DFT results

initially bare W(110), after adsorbing 4.7 O per nm², 0.85 nm² cell / RPBE//r2SCAN+rVV10 (remark: r2SCAN+rVV10 missed its lab check on level shifts) / work function (WF) 4.67 eV / ΔWF vs. unmodified surface 0.03 eV
single Co atom on suspended graphene with a one-ring pore (six C atoms removed) and O substituted at its 6 rim sites, adatom at its adsorption site, supercell with 66 sheet atoms / r2SCAN+rVV10 / Φ (atom side) 4.17 eV
molybdenum in Im-3m, free-standing 0.73 nm thick (111) film, 8 layers of atoms, upper face decorated with ordered chlorine adatoms at an areal density of 5.8 nm⁻² / RPBE on rescaled r2SCAN geometries (remark: this method missed its lab check on elements' work functions) / mean work function φ (upper and lower surfaces) 4.12 eV
RuAl in Pm-3m, free-standing 0.78 nm thick (111) film, 9 atomic layers, both faces Al-terminated, with 6.5 O atoms/nm² adsorbed in an ordered layer on the top face / r2SCAN meta-GGA (remark: this method missed its lab check on elements' work functions) / mean work function φ (upper and lower surfaces) 5.19 eV
PtSi in Pnma, free-standing 0.74 nm diameter [100] nanowire, 16 atoms per repeat, as Pt8Si8 / PBEsol on rescaled r2SCAN geometries (remark: this method missed its lab check on elements' work functions; partly reconstructed from the ideal cut; counted from a Fermi level inside its gap) / WF 4.82 eV
NbSi2 in P6222, free-standing 0.88 nm thick (0001) film, 4 atomic layers / PBEsol on rescaled r2SCAN geometries (remark: this method missed its lab check on elements' work functions) / WF 4.04 eV
NbP in I41md, free-standing 0.61 nm diameter [100] nanowire, 6 atoms per repeat, as Nb3P3 / RPBE on rescaled r2SCAN geometries (remark: this method missed its lab check on elements' work functions) / WF 4.06 eV
one Cu atom on free-standing pristine monolayer 1H-NbS2, where it lands, in a periodic sheet of 48 atoms / rev-vdW-DF2 / Φ (atom side) 5.86 eV
one Y atom on free-standing graphene with a divacancy whose 4 rim atoms are each terminated by one H, adatom at its adsorption site, supercell with 74 sheet atoms / r2SCAN+rVV10 / Φ (atom side) 3.24 eV
NO adlayer on the Si-terminated WSi2(112) surface (tetragonal phase), A = 1.24 nm² / rev-vdW-DF2 / work function at an adsorbate density of 0.8 nm⁻² 4.78 eV / average net Bader charge on each adsorbate at 0.8 nm^-2 -2.24 e
adlayer of Cp on N-terminated ε-TaN(10-11), A = 1.12 nm² / rev-vdW-DF2 (remark: lies above a mixture of thinner and denser layers in rev-vdW-DF2) / work function at an adsorbate density of 2.7 nm⁻² 3.22 eV / average net Bader charge on each adsorbate at 2.7 nm^-2 -0.51 e
cobalt aluminide in Pm-3m, free-standing 0.73 nm thick (111) film, 9-layer slab, Al-terminated on both sides / RPBE on rescaled PBEsol geometries (remark: this method missed its lab check on elements' work functions) / WF 4.46 eV
Br adsorbed on clean Cu(110), coverage 16.7 nm⁻², cell area 0.72 nm² / r2SCAN+rVV10 (remark: a rebuilt layer, which a real surface needn't reach; this method missed its lab check on level shifts) / work function (WF) 5.89 eV / ΔWF vs. unmodified surface 1.35 eV
nickel monoaluminide in Pm-3m, free-standing 1.29 nm thick (100) film, 9 atomic layers thick, Al-terminated top and bottom, top side covered with 6.1 ordered N adatoms per nm² / PBEsol on rescaled r2SCAN geometries (remark: this method missed its lab check on elements' work functions) / mean work function φ (upper and lower surfaces) 4.00 eV
an adlayer of MoCp on Si-terminated hexagonal MoSi2(10-11), 1.78 nm² cell / rev-vdW-DF2 (remark: the surface itself rearranges; may be far too high, as forms that rebuild the surface were set aside) / work function at an adsorbate density of 3.9 nm⁻² 3.73 eV / average net Bader charge on each adsorbate at 3.9 nm^-2 0.12 e
O adlayer on the Si-terminated C54 TiSi2(111) surface, A = 1.36 nm² / rev-vdW-DF2 (remark: the surface itself rearranges; lies above a mixture of thinner and denser layers in rev-vdW-DF2) / work function at an adsorbate density of 8.8 nm⁻² 5.34 eV / average net Bader charge on each adsorbate at 8.8 nm^-2 -1.50 e / work function at an adsorbate density of 11.0 nm⁻² 5.50 eV / average net Bader charge on each adsorbate at 11.0 nm^-2 -1.50 e / work function at an adsorbate density of 13.2 nm⁻² 5.61 eV / average net Bader charge on each adsorbate at 13.2 nm^-2 -1.51 e